Simulation summary

silicon (Si), Al<sub>Si</sub>-Vac<sub>Si</sub> complex, net spin 2 μB at charge -1 and 1 μB at charge -2 / DD-r2SCAN (remark: the spin is unsure; it has rearranged away from the named sites; such values missed their lab check) / emission width at 0 K (hole capture at charge -2) 0.05 eV
gallium nitride (GaN), Ca<sub>Ga</sub>-Vac<sub>N</sub> complex, net spin 0 μB at charge +2 and 1 μB at charge +1 / DD-r2SCAN (remark: such values missed their lab check) / emission width at 0 K (electron capture at charge +2) 0.40 eV
zinc-blende SiGe (F-43m), vacancy of Ge, an ordered alloy, net spin 0 μB at charge 0 and 1 μB at charge -1 / r2SCAN (remark: the same atoms are lower as another defect; the spin is unsure; such values missed their lab check) / emission width at 0 K (electron capture at charge 0) 0.04 eV / emission width at 0 K (hole capture at charge -1) 0.06 eV
monoclinic HfO2 (P21/c), Ru on Hf's site, net spin 1 μB at charge -1 and 0 μB at charge -2 / HISS (remark: the host also self-traps holes; such values missed their lab check) / emission width at 0 K (hole capture at charge -2) 0.55 eV
alpha-quartz silica, Fe<sub>Si</sub>, net spin 4 μB at charge 0 and 5 μB at charge -1, in a metastable form at charge -1 / HSE06 (remark: such values missed their lab check) / emission width at 0 K (electron capture at charge 0) 0.65 eV / emission width at 0 K (hole capture at charge -1) 0.58 eV
monoclinic zirconia, Vac<sub>Zr</sub>, net spin 1 μB at charge -3 and 0 μB at charge -4 / HISS (remark: one charge is never the lowest (negative U); the host also self-traps holes; such values missed their lab check) / emission width at 0 K (hole capture at charge -4) 0.58 eV
beta-Si3N4 (P63/m), Au on Si's site, net spin 1 μB at charge 0 and 0 μB at charge -1 / HSE06 (remark: the spin is unsure; such values missed their lab check) / emission width at 0 K (electron capture at charge 0) 0.47 eV / emission width at 0 K (hole capture at charge -1) 0.45 eV
4H-silicon carbide, Vac<sub>C</sub>-Vac<sub>Si</sub> complex, on the hexagonal site of Si and the quasi-cubic site of C, net spin 2 μB at charge 0 and 1 μB at charge -1, in a metastable form at charge -1 / HISS (remark: the spin is unsure; such values missed their lab check) / emission width at 0 K (electron capture at charge 0) 0.44 eV / emission width at 0 K (hole capture at charge -1) 0.38 eV
alpha-alumina (R-3c), P<sub>O</sub>, net spin 0 μB at charge +1 and 1 μB at charge 0 / HSE06 (remark: a lower electronic state was found; such values missed their lab check) / emission width at 0 K (electron capture at charge +1) 0.81 eV / emission width at 0 K (hole capture at charge 0) 0.55 eV
aluminum nitride (AlN), N<sub>Al</sub>, net spin 1 μB at charge +3 and 0 μB at charge +2, in a metastable form at charge +2 / HSE06 (remark: such values missed their lab check) / emission width at 0 K (electron capture at charge +3) 0.58 eV
β-Ga2O3 (C2/m), Mg on Ga's site, on the Ga site with 6 O neighbours at a mean 2.00 Å, net spin 1 μB at charge 0 and 0 μB at charge -1 / HISS (remark: this level is far from its measurements; such values missed their lab check) / emission width at 0 K (electron capture at charge 0) 0.60 eV